Calculations on monoclinic In11Ga12Ge2P23 [Pm, #6] with r2SCANh yield a total magnetic moment per atom of 0.00 Bohr magnetons per atom.
With r2SCAN, we obtain for rhombohedral rubidium hexafluorotungstate(V) [R-3, #148] (remark: the magnetic order is undecided) a total magnetic moment per atom of 0.12 Bohr magnetons per atom.
Calculations on hexagonal Zr4AlBi2N2 [P63/mmc, #194] with r2SCAN yield a total magnetic moment per atom of 0.00 Bohr magnetons per atom.
With r2SCAN, we obtain for tetragonal LaTmO2Te [I4mm, #107] (remark: 4f moments left out) a total magnetic moment per atom of 0.00 Bohr magnetons per atom.
Calculations on tetragonal Fe8Ga [I4/mmm, #139] with r2SCAN yield a total magnetic moment per atom of 2.32 Bohr magnetons per atom.
With r2SCAN, we obtain for orthorhombic Ca3Si4B12 [Cmmm, #65] a total magnetic moment per atom of 0.00 Bohr magnetons per atom.
Calculations on hexagonal Sr2La3Ge3 [P63/mcm, #193] with r2SCAN yield a total magnetic moment per atom of 0.00 Bohr magnetons per atom.
Calculations on monoclinic tungsten diarsenide [C2/m, #12] with PBEsol yield a total magnetic moment per atom of 0.00 Bohr magnetons per atom.
Calculations on Mn6VSi11O30 [P1] with r2SCAN+U (remark: the magnetic order is undecided) yield a total magnetic moment per atom of 0.23 Bohr magnetons per atom.
With r2SCAN, we obtain for ZnPd3O6 [Cmmm] a total magnetic moment per atom of 0.00 Bohr magnetons per atom.
Calculations on K16PdTi15S40 [P1] with r2SCANh yield a total magnetic moment per atom of 0.00 Bohr magnetons per atom.
Calculations on orthorhombic KCuSc2S4 [Cmcm, #63] with r2SCAN yield a total magnetic moment per atom of 0.00 Bohr magnetons per atom.
With r2SCAN, we obtain for trigonal KHf2BTe2 [P-3m1, #164] a total magnetic moment per atom of 0.00 Bohr magnetons per atom.
Calculations on MnSi [Pnma] with r2SCAN yield a total magnetic moment per atom of 0.00 Bohr magnetons per atom. Experiment gives MnSi (P213) a saturation moment per atom of 0.2 μB (below Curie temperature).
Calculations on Ga27AsN26 [F-43m] with r2SCAN yield a total magnetic moment per atom of 0.00 Bohr magnetons per atom.
Calculations on monoclinic Pb3BiIr4O14 [C2/m, #12] with r2SCAN (remark: the magnetic order is undecided) yield a total magnetic moment per atom of 0.03 Bohr magnetons per atom.
Calculations on geversite (platinum diantimonide) with r2SCAN+rVV10 yield a total magnetic moment per atom of 0.00 Bohr magnetons per atom.
Calculations on triclinic Na23AgSi12O36 [P1, #1] with HSE06 yield a total magnetic moment per atom of 0.00 Bohr magnetons per atom.
With r2SCAN0, we obtain for cubic magnesium oxide [I-43m, #217] a total magnetic moment per atom of 0.00 Bohr magnetons per atom.
Calculations on orthorhombic Cs2ZnTiS4 [Fddd, #70] with r2SCAN yield a total magnetic moment per atom of 0.00 Bohr magnetons per atom.
With r2SCAN, we obtain for orthorhombic KMoO3(OH) [P212121, #19] a total magnetic moment per atom of 0.00 Bohr magnetons per atom.
With r2SCAN, we obtain for orthorhombic RbNdMo2O8 [Pbcn, #60] (remark: 4f moments left out) a total magnetic moment per atom of 0.00 Bohr magnetons per atom.
Calculations on Sc2Ta3Hg2C4 [R-3m] with r2SCAN yield a total magnetic moment per atom of 0.00 Bohr magnetons per atom.
Calculations on orthorhombic Li2ScO2F [Pmmn, #59] with r2SCAN yield a total magnetic moment per atom of 0.00 Bohr magnetons per atom.